Simulation summary

GeTaW(10-10) slab (P-62m, no. 189), film 18.3 angstroms in thickness
functional: optB88-vdW
remark: doubtful: it includes the strain energy of another functional's geometry
surface energy: 2.42 J/m2

MgRh2Ta(100) slab (I4/mmm, no. 139), film 4.2 angstroms in thickness
functional: HISS
work function: 4.33 eV